DFT results

ordered Sr0.5Ca0.5NiAs (space group P-3m1); r2SCAN; electric field gradient Vzz at Sr: -4.03 ×10²¹ V/m²; asymmetry parameter of the electric field gradient at Sr: 0.00; modulus of the strontium nuclear quadrupole coupling e²Qq/h: 29.7 MHz; max. NQR freq. (Sr): 4.95 MHz; electric field gradient Vzz at Ca: -0.96 ×10²¹ V/m²; asymmetry parameter of the electric field gradient at Ca: 0.00
VPtGe (space group P21/m); r2SCAN; V 3d projected DOS at the Fermi level (states/eV per V atom): 0.65; Pt 5d projected DOS at the Fermi level (states/eV per Pt atom): 0.23; Ge 4s projected DOS at the Fermi level (states/eV per Ge atom): 0.022; Ge 4p projected DOS at the Fermi level (states/eV per Ge atom): 0.16
Ba3Al2ZrO8 (space group P-3m1); r2SCAN; electron band mass: 2.20 m_0
Cs3Mn2Cl2F5 (space group I4/mmm); r2SCAN+U shifted to the HSE06 gap; direct absorption edge (α = 1 μm⁻¹): 6.46 eV; theoretical absorption threshold measured from the band-gap energy: 0.64 eV; direct absorption edge (α = 10 μm⁻¹): 7.19 eV; coefficient of direct absorption for 589 nm light: 0.00 per μm; ideal PCE at 0.5 μm absorber thickness (direct transitions only): 0.0 %
LiSCN (space group Pnma); HSE06; theoretical min. direct gap: 4.99 eV; theoretical SOC-corrected band gap: 4.68 eV
La4YCu5 (space group P4/mmm); r2SCAN; R at λ = 450 nm: 53 %; R at λ = 550 nm: 47 %; R at λ = 633 nm: 49 %; R at λ = 650 nm: 51 %
C8H8O14P2Sn4 (space group P21/c); r2SCAN+rVV10; electron band mass: 38.00 m_0
Ti2CuAl3 (space group R-3m); r2SCAN; average Bader volume per Ti atom: 12.8 Å3; average Bader volume per Cu atom: 22.0 Å3; average Bader volume per Al atom: 14.4 Å3
Ca2AgSn3 (space group Cm); r2SCAN; absorption cross section per unit volume of a small sphere in water from 400 to 700 nm: 14 μm²/μm³; absorption cross section per unit volume of a small sphere in water from 700 to 1350 nm: 5.2 μm²/μm³
CuCrSe2 (space group R3m); r2SCAN; modulus of the chromium nuclear quadrupole coupling e²Qq/h: 0.087 MHz; max. NQR freq. (Cr): 0.043 MHz
Rb2ZnSi2O6 (space group C2221); r2SCAN; average Bader volume per Rb atom: 24.9 Å3; average Bader volume per Zn atom: 11.0 Å3; average Bader volume per Si atom: 2.8 Å3; average Bader volume per O atom: 16.6 Å3
Nd2Zn5Sn (space group Cmcm); r2SCAN; n(Sn 5p) per atom summed over filled states: 3.5; EF-referenced center of mass of the occupied Sn 5p partial DOS: -2.21 eV
KAl(SeO4)2 (space group P-3); r2SCAN; bulk modulus B0: 28 GPa
Cs3ReCl8 (space group P63mc); r2SCAN+rVV10; depth of the opposite-spin VBM below the overall VBM: 0.33 eV; CBM offset between the two spin channels: 1.05 eV
CeNi2As2 (space group I4/mmm); r2SCAN; d ln μ/d ln V of the magnetic moment μ: 1.06; bulk modulus: 108 GPa
NaCaBe2(BO3)2F (space group Cc); r2SCAN; band-gap shift per unit pressure: 86.6 meV/GPa; theoretical volume deformation potential of the band gap aV: -6.77 eV; theoretical direct-gap volume deformation potential aV: -7.35 eV; bulk modulus: 78.2 GPa
Ti4Ni3Ru (space group P4/mmm); r2SCAN; average volume per atom: 13.7 Å³ per atom
YPd3In2 (space group Pnma); r2SCAN; average Bader volume per Y atom: 15.4 Å3; average Bader volume per Pd atom: 20.6 Å3; average Bader volume per In atom: 18.7 Å3
Hf3MnIr2 (space group Cmmm); r2SCAN; lightness in the CIE L*a*b* color space: 77; redness (a*): 0.00; CIELAB b* (+ yellow, − blue): 0.00; CIELAB chroma: 0.00
C22H34O4 (space group P-1); r2SCAN+rVV10; n(C 2p) per atom summed over filled states: 2.9; normalized first moment of the occupied C 2p projected density of states about the VBM: -4.58 eV; n(H 1s) per atom summed over filled states: 0.7; normalized first moment of the occupied H 1s projected density of states about the VBM: -5.07 eV; n(O 2p) per atom summed over filled states: 4.6; normalized first moment of the occupied O 2p projected density of states about the VBM: -3.43 eV
CoP4O12 (space group C2/c); r2SCAN+U; ΔHf: -2.02 eV/atom
Sr2HfGeO6 (space group P4/mmm); r2SCAN shifted to the HSE06 gap; direct absorption edge (α = 1 μm⁻¹): 4.77 eV; theoretical absorption threshold measured from the band-gap energy: 0.80 eV; direct absorption edge (α = 10 μm⁻¹): 5.77 eV; coefficient of direct absorption for 589 nm light: 0.00 per μm; ideal PCE at 0.5 μm absorber thickness (direct transitions only): 0.0 %
Mo2CoRu (space group I4/mmm); r2SCAN; ΔHf: 0.12 eV/atom
ScRhCuSn (space group F-43m); r2SCAN; wavelength of the dip in reflectivity: 400 nm; reflectance at the dip: 36 %
CaAu6Zn6 (space group P6/mmm); r2SCAN; ρλ product along the least favorable axis: 17.1 ×10⁻¹⁶ Ω m²
Li2Ba2Cd (space group Immm); r2SCAN; unscreened plasma energy of the conduction electrons: 2.47 eV; minimum unscreened ħω_p over polarizations: 2.19 eV; ħω of the lowest plasmon: 7.26 eV; −ε1/ε2 at 633 nm: 0.66; absorptance averaged over the solar spectrum in the opaque limit: 41 %; fraction of daylight transmitted by a 10-nm-thick film: 44 %
Cs2Rb2P2O7 (space group C2/m); r2SCAN shifted to the HSE06 gap; direct absorption edge (α = 1 μm⁻¹): 7.15 eV; theoretical absorption threshold measured from the band-gap energy: 0.97 eV; direct absorption edge (α = 10 μm⁻¹): 7.69 eV; coefficient of direct absorption for 589 nm light: 0.00 per μm; ideal PCE at 0.5 μm absorber thickness (direct transitions only): 0.0 %
SrPt5 (space group P6/mmm); r2SCAN; Sr 4d projected DOS at the Fermi level (states/eV per Sr atom): 0.091; Pt 5d projected DOS at the Fermi level (states/eV per Pt atom): 0.51
PuC10O2N2H10Cl4 (space group P-1); r2SCAN+rVV10; ΔE_hull: 239 meV/atom; E_coh: 4.85 eV/atom; mass density: 2.65 g/cm3; DFT+SOC formation energy: -0.555 eV/atom
Hf4ZrC4 (space group I4/m); r2SCAN; interband ε2 at 0.5 eV: 34; interband ε2 at 0.75 eV: 20; interband ε2 at 1 eV: 13; interband ε2 at 1.25 eV: 16; interband ε2 at 1.5 eV: 17; interband ε2 at 2 eV: 20
LaY2S3 (space group P-3m1); r2SCAN; R at λ = 450 nm: 29 %; R at λ = 550 nm: 59 %; R at λ = 633 nm: 77 %; R at λ = 650 nm: 80 %
MgAg4In (space group C2/m); r2SCAN; stiffness matrix element C46: -9.7 GPa